formula	symmetry	system	theory	remark	result
orthorhombic VCoNi2Si5(010) surface	Imm2, no. 44	5.7 Å slab	GGA-PBEsol	-	density of states N(E) averaged over approximately EF ± 0.2 eV 0.610 states/eV per atom
rhombohedral SrAl(11-20) surface	R-3m, no. 166	11.2 Å slab	DFT-LDA	-	density of states N(E) averaged over approximately EF ± 0.2 eV 0.930 states/eV per atom
hexagonal TiVC2(11-20) surface	P6_3/mmc, no. 194	4.5 Å slab	HSEsol	-	density of states N(E) averaged over approximately EF ± 0.2 eV 0.342 states/eV per atom
WMoGe4	P4/mmm	(110) surface, 7.0 Å film	r²SCAN+SOC	-	density of states N(E) averaged over approximately EF ± 0.2 eV 0.678 states/eV per atom
orthorhombic HfZr4CN4	Imm2, no. 44	-	GGA-PBEsol	-	density of states N(E) averaged over approximately EF ± 0.2 eV 0.310 states/eV per atom; modulus of rigidity (Hill average) 167.6 GPa; Young's modulus (Voigt–Reuss–Hill average) 415.1 GPa; νH 0.238; longitudinal acoustic velocity (polycrystalline average) 7.566 km s⁻¹; isotropic aggregate VS 4.434 km s⁻¹
tetragonal ZrTaSi(100) surface	P4/nmm, no. 129	3.8 Å slab	r²SCAN+SOC	-	density of states N(E) averaged over approximately EF ± 0.2 eV 1.009 states/eV per atom
cubic AgCuSn(110) surface	F-43m, no. 216	4.3 Å slab	optB86b-vdW	-	density of states N(E) averaged over approximately EF ± 0.2 eV 0.704 states/eV per atom
Ti2Pt	-	(100) film, about 8 Å thick	HISS	-	density of states N(E) averaged over approximately EF ± 0.2 eV 0.642 states/eV per atom
tetragonal Ta4Mo5(110) surface	I4/mmm, no. 139	13.6 Å slab	GGA-PBEsol	-	density of states N(E) averaged over approximately EF ± 0.2 eV 0.766 states/eV per atom
Au2SnSb	R-3m	(10-10) surface, 11.7 Å film	GGA-PBEsol	doubtful	density of states N(E) averaged over approximately EF ± 0.2 eV 0.404 states/eV per atom
tetragonal SrMg2PtIn(100) surface	I4mm, no. 107	8.7 Å slab	HSE	-	density of states N(E) averaged over approximately EF ± 0.2 eV 0.500 states/eV per atom
Y5InTe4	-	(001)-oriented film, thickness ≈ 9 Å, indices referred to the ordered cell, Tl substituted for the outermost In	DFT-LDA	-	density of states N(E) averaged over approximately EF ± 0.2 eV 0.445 states/eV per atom
orthorhombic Pd3Ag2Sn(010) surface	Cmmm, no. 65	18.4 Å slab	r²SCAN	-	density of states N(E) averaged over approximately EF ± 0.2 eV 0.254 states/eV per atom
MnIr2Ni6	P-1	(001) surface, 21.6 Å film	r²SCAN+rVV10	not the ground state	density of states N(E) averaged over approximately EF ± 0.2 eV 0.924 states/eV per atom; degree of spin polarisation around EF -40.98 %; maximum spin magnetic moment on a single atom 3.526 μB
orthorhombic ScNiSn(100) surface	Pnma, no. 62	6.6 Å slab	HSE	-	density of states N(E) averaged over approximately EF ± 0.2 eV 0.383 states/eV per atom
β-MoB	Cmcm	(100) surface, 4.7 Å film	GGA-PBEsol	-	density of states N(E) averaged over approximately EF ± 0.2 eV 0.709 states/eV per atom
ZrCo2Ni4	-	(101)-oriented film, thickness: approx. 11 Å, indexing: ordered cell	GGA-PBEsol	-	density of states N(E) averaged over approximately EF ± 0.2 eV 1.211 states/eV per atom; degree of spin polarisation around EF -48.78 %; maximum spin magnetic moment on a single atom 1.674 μB
Sc4WRu5	P4/mmm	(110) surface, 4.4 Å film	HSE	doubtful	density of states N(E) averaged over approximately EF ± 0.2 eV 0.434 states/eV per atom
monoclinic NbTi2Sn2S10	C2/m, no. 12	two-dimensional crystal, layer count 1	r²SCAN+SOC	-	density of states N(E) averaged over approximately EF ± 0.2 eV 0.162 states/eV per atom
Fe3Si4	C2/m	(010) surface, 3.6 Å film	r²SCAN+rVV10	-	density of states N(E) averaged over approximately EF ± 0.2 eV 0.522 states/eV per atom; degree of spin polarisation around EF -25.72 %; maximum spin magnetic moment on a single atom 2.660 μB
orthorhombic MoPd2(100) surface	Cmcm, no. 63	12.3 Å slab	HSE	-	density of states N(E) averaged over approximately EF ± 0.2 eV 0.585 states/eV per atom
triclinic BaNi3Ga2(001) surface	P-1, no. 2	13.9 Å slab	r²SCAN	-	density of states N(E) averaged over approximately EF ± 0.2 eV 0.690 states/eV per atom
orthorhombic Ba3Pd2Ga2(100) surface	Immm, no. 71	10.9 Å slab	r²SCAN	-	density of states N(E) averaged over approximately EF ± 0.2 eV 0.649 states/eV per atom
orthorhombic Sc2SbSe(100) surface	Pnma, no. 62	13.5 Å slab	r²SCAN	-	density of states N(E) averaged over approximately EF ± 0.2 eV 0.516 states/eV per atom
monoclinic CaMgAuAl(001) surface	C2/m, no. 12	7.6 Å slab	HSE	-	density of states N(E) averaged over approximately EF ± 0.2 eV 0.349 states/eV per atom
tetragonal Co4ZnGa3(110) surface	P4/mmm, no. 123	8.0 Å slab	GGA-PBEsol	-	density of states N(E) averaged over approximately EF ± 0.2 eV 1.012 states/eV per atom; degree of spin polarisation around EF -45.43 %; maximum spin magnetic moment on a single atom 0.717 μB
SrCuSn2	Cmcm	(001) surface, 4.5 Å film	r²SCAN	-	density of states N(E) averaged over approximately EF ± 0.2 eV 0.775 states/eV per atom
monoclinic MoRu6	C2/m, no. 12	-	r²SCAN	-	density of states N(E) averaged over approximately EF ± 0.2 eV 1.032 states/eV per atom
rhombohedral LaPt4Zn2Al(10-10) surface	R-3m, no. 166	4.9 Å slab	GGA-PBEsol	doubtful	density of states N(E) averaged over approximately EF ± 0.2 eV 0.551 states/eV per atom
La3RuSn	-	(010)-oriented film, thickness: approx. 7 Å, indexing: ordered cell	GGA-PBEsol	-	density of states N(E) averaged over approximately EF ± 0.2 eV 0.857 states/eV per atom
tetragonal HfTa4Si3(101) surface	I4/mcm, no. 140	9.0 Å slab	r²SCAN	-	density of states N(E) averaged over approximately EF ± 0.2 eV 0.522 states/eV per atom
ScZrS	P4/nmm	-	r²SCAN+SOC	-	density of states N(E) averaged over approximately EF ± 0.2 eV 0.646 states/eV per atom